Calculated properties

With DFT-LDA, we obtain for a Si-on-As substitution (site 1 of 2) in monoclinic Cd₂Ge₂PAs₃ in C2 (substitution level 1/12) (remark: doubtful: the moment doesn't fit the electron count, so bands are partly filled on this k-mesh) a net spin moment of the cell of 0.672 μB and a largest spin moment on one atom of 0.087 μB.
With HISS, we obtain for orthorhombic magnesium carbodiimide(010) in Pnma (d_slab = 4.9 Å) a computed band gap of 4.86 eV.
With rMS-RPBEl, we obtain for an As-on-Sb substitution in hexagonal Hf₆GaSb₂ in P6̄2m (substitution level 1/6) a density of states within about 0.4 eV of the Fermi level of 0.389 states/eV per atom.
With PET-OMAD-S (machine-learned potential), we obtain for tetragonal Hf₄CuZn₃ in P4/mmm a lowest optical phonon at the zone centre (negative if imaginary) of 56.69 cm⁻¹.